Calculated properties

PBEsol on HSE06 geometries predicts that a single vacancy neighboring a single vacancy in diamond (C) (charge +1, spin 1/2, about Cs symmetry, nucleus: C with 4 C at 1.54 to 1.56 Å, 2.43 Å from the atom with the most spin, mean of 2 alike, the lower in isotropic coupling's size of 2 such) (remark: may be spin-contaminated) has a ¹³C isotropic hyperfine parameter a_iso of 12.7 MHz, a dipolar part of the ¹³C hyperfine interaction, (A∥ − A_iso)/2 of 1.90 MHz and a net unpaired spin inside the atomic Voronoi polyhedron of 0.015 electrons.
r²SCAN on HSE06 geometries predicts that interstitial H neighboring a native C interstitial in 4H-SiC (4H polytype, charge 0, spin 1/2, about Cs symmetry, nucleus: C with 1 C at 1.40 Å and 2 Si at 1.77 to 1.78 Å, part of the defect and with the most spin) (remark: in a test radical the isotropic part was over 25% off the all-electron value) has a ¹³C isotropic hyperfine parameter a_iso of 87.7 MHz and a dipolar part of the ¹³C hyperfine interaction, (A∥ − A_iso)/2 of 57.7 MHz.
DFT-HSE06 gives interstitial C in quartz (SiO2) [P3221, trigonal] (charge +1, spin 1/2, about C1 symmetry, nucleus: C with 1 O at 1.17 Å and 2 Si at 1.97 to 2.00 Å, part of the defect, 1.17 Å from the atom with the most spin) (remark: a lower, rearranged state exists) a ¹³C isotropic hyperfine parameter a_iso of -64.1 MHz, a dipolar part of the ¹³C hyperfine interaction, (A∥ − A_iso)/2 of 27.0 MHz, a net unpaired spin inside the atomic Voronoi polyhedron of 0.221 electrons, a s-orbital spin population in the atom's PAW sphere of -0.005 electrons and a l = 1 component of the spin population in the atom's PAW sphere of 0.096 electrons.